Q: What does r2SCAN+rVV10 with HSE06 band edges give for molybdenum(110) on a tantalum(V) nitride (110) substrate?
A: The barrier height ΦBn is 0.28 eV.

Task: estimate the r2SCAN+rVV10 with HSE06 band edges result for Ir(111) on LaAlO3(10−10) (rhombohedral perovskite structure).
Answer: barrier height ΦBn 2.55 eV

Q: What does r2SCAN with HSE06 band edges give for the nickel arsenide/Ga2AsP(001) contact (remark: this method failed a lab check: a barrier's change between two contacts on one III–V crystal; this method failed a lab check: a barrier's change between two nitrides or other such compounds on Si or Ge)?
A: The barrier height ΦBn is 1.17 eV and the barrier height ΦBp is 0.64 eV.

Task: estimate the r2SCAN+rVV10 with HSE06 band edges result for a NdMg2(100) contact to aluminum phosphide (100) (remark: this method failed a lab check: a barrier's change between two metals on one substrate; 4f levels left out).
Answer: barrier height ΦBn 0.47 eV and barrier height ΦBp 1.79 eV

Task: estimate the r2SCAN+rVV10 with HSE06 band edges result for a chromium aluminum carbide (0001) contact to lutetium tantalate (010) (remark: this method failed a lab check: a barrier's change between two metals on one substrate).
Answer: barrier height ΦBn 1.25 eV and barrier height ΦBp 4.46 eV

Q: What does r2SCAN with hybrid band edges give for a-Hf0.6Sc0.4O1.8/indium phosphide (remark: a learned potential made the glass; this method failed its lab check)?
A: The electron injection barrier is 2.639 eV and the hole injection barrier is 2.106 eV.

Q: What does r2SCAN+rVV10 with HSE06 band edges give for a zirconium ditelluride (0001) contact to RbTmO2(0001) (remark: this method failed a lab check: a barrier's change between two metals on one substrate; 4f levels left out)?
A: The barrier height ΦBn is 4.34 eV and the barrier height ΦBp is 0.77 eV.

Q: What does r2SCAN+rVV10 with HSE06 band edges give for an YNi2(111) contact to barium peroxide (110) (remark: this method failed a lab check: a barrier's change between two metals on one substrate)?
A: The barrier height ΦBn is 0.47 eV and the barrier height ΦBp is 3.39 eV.

Task: estimate the r2SCAN with HSE06 band edges result for the HfIr3/AlGaSb2(001) contact (remark: this method failed its lab check).
Answer: barrier height ΦBn 0.53 eV and barrier height ΦBp 0.31 eV

Q: What does r2SCAN+rVV10 with HSE06 band edges give for copper(111) on a tantalum pentoxide (111) substrate?
A: The barrier height ΦBn is 0.97 eV.

Task: estimate the r2SCAN with HSE06 band edges result for Pd5B2 on 4H-SiC(0001) (remark: this method failed its lab check).
Answer: barrier height ΦBn 1.48 eV and barrier height ΦBp 1.66 eV

Q: What does r2SCAN with HSE06 band edges give for the lanthanum monogermanide/gallium arsenide (110) contact (remark: this method failed its lab check)?
A: The barrier height ΦBn is 0.56 eV and the barrier height ΦBp is 0.67 eV.